DFT-HSE06 gives Ba₂Sr₂CaO₅ (Cm) a cell volume per atom of 18.1 Å3/atom.

DFT-r2SCAN gives Sr₂SiS₄ (P2₁/m) a minimum optical phonon frequency ω_min at the Γ point (imaginary modes negative) of -31.13 cm⁻¹.

DFT-HSE06 gives Ba₃Ti₂S₆ (I4/mmm) ((001) biaxial strain, ε = -1%) (remark: doubtful) a direction-averaged in-plane stress σip (positive for tension) of -1.573 GPa.

DFT-PBEsol gives NaCaP (F-43m) a total (electronic + ionic) dielectric constant of 10.3.

DFT-HSE06 gives GeAs₂Te₄ (R-3m) a calculated bandgap energy of 0.47 eV.

r2SCAN+rVV10 gives PtIrSi (P4/nmm) a D(E) averaged from about 0.2 eV below to about 0.2 eV above EF of 0.446 states/eV per atom.

PBE0 gives spinel CdIn2O4 (Fd-3m) (+1% uniaxial strain along [001]) a calculated bandgap energy of 3.22 eV.

MACE-MPA-0 (machine-learned potential) predicts that ZrTa2VSi2 (Cm) has a minimum optical phonon frequency ω_min at the Γ point (imaginary modes negative) of 81.24 cm⁻¹.

DFT-r2SCAN predicts that Ti₃Ta₂NbW₃Al₃ (Cmm2) has a ρ_calc of 10.36 g/cm3, an average nearest-neighbor distance ⟨dNN⟩ of 2.755 Å, a lattice parameter a of 4.640 Å, a b of 13.92 Å, a c lattice constant of 6.109 Å and an average distance from Nb to its 14 nearest neighbors of 2.968 Å.

vdW-DF3-opt1 gives BSH (P2₁/m) (lattice parameters set to BSF values) (remark: without LO-TO splitting) an ω_max(Γ) of 2537 cm⁻¹.

DFT-PBEsol predicts that HgPb₃S₃Se (R3m) (remark: doubtful) has a me* of 0.22 m_0.

B3LYP predicts that Al₂CO (P-4m2) has a calculated bandgap energy of 2.57 eV.

DFT-HSE06 predicts that Sr₂MnO₂F₂ (I4/mmm) (remark: not the ground state) has a stiffness matrix element C44 of 46.52 GPa, an isotropic Poisson ratio (VRH) of 0.258, a polycrystalline P-wave velocity of 6.121 km/s, a transverse sound velocity vt of the polycrystalline aggregate of 3.495 km/s and an elastic Debye temperature θD of 474.6 K.

DFT-HSE06 gives Nb₈Ag (I4/mmm) ((001) biaxial strain, ε = -1%) a cell volume per atom of 17.7 Å3/atom.

DFT-HSE06 predicts that ErGeS (P4/nmm) has a cell volume per atom of 20.4 Å3/atom.

MACE-MPA-0 (machine-learned potential) predicts that TaRuNiCu (Pmmm) has a Hill-averaged shear modulus GH of 96.00 GPa, a Young's modulus (Voigt–Reuss–Hill average) of 254.0 GPa, an isotropic Poisson ratio (VRH) of 0.323, a polycrystalline P-wave velocity of 5.435 km/s, a transverse sound velocity vt of the polycrystalline aggregate of 2.778 km/s and an elastic Debye temperature θD of 389.2 K.

SCAN+rVV10 predicts that Sc₄P₃Se (Pm-3m) has a calculated bandgap energy of 0.00 eV.

PBEsol+DMFT gives HfNiSi (I4/mmm) a highest long-lived on-site d-electron moment in the paramagnetic (PM) phase of 0.093 μ_B, a highest instantaneous on-site magnetic moment of the d electrons of 1.010 μ_B and a quasiparticle mass renormalisation of 1.207.

DFT-PBEsol gives Zr₂Nb (Cmcm) a cell volume per atom of 20.4 Å3/atom.

DFT-HSE06 gives ZrTaAl₄ (F-43m) a calculated bandgap energy of 0.00 eV.

r2SCAN+rVV10 predicts that r-BN (under uniaxial strain of -3% in the [11-20] direction) has a lattice parameter a of 2.496 Å, a c lattice constant of 9.669 Å, a ρ_calc of 2.415 g/cm3, an average nearest-neighbor distance ⟨dNN⟩ of 1.421 Å, a shortest B–neighbor distance in the first coordination shell of 1.421 Å and a maximum first-shell B–neighbour separation r_max of 1.443 Å. Experimentally, unstrained BN (rhombohedral, R3m) has a = 2.504, c = 10.01 Å (hexagonal axes) and a density of 2.25 g/cm³.

DFT-PBEsol predicts that Sc₂ZrIn (Pmm2) has a minimum optical phonon frequency ω_min at the Γ point (imaginary modes negative) of 97.80 cm⁻¹, a λ of 0.287 and a 300 K electron mean free path of 4.745 nm.

DFT-HSE06 predicts that Sn₂Ge₃S₂Te₃ (Cm) has a shortest Ge–neighbor distance in the first coordination shell of 2.444 Å and a maximum first-shell Ge–neighbour separation r_max of 3.317 Å.

AM05 gives V₂AgCu (P4mm) a cell volume per atom of 13.6 Å3/atom.